First-principles data

ordered SrBr0.5Cl1.5 [P-4m2, tetragonal] by DFT-LDA → E_f -2.7 eV per atom
In5P4As [Imm2] by PBEsol+D3(BJ) (remark: doubtful: it includes the strain energy of another functional's geometry) → E_f -0.1 eV per atom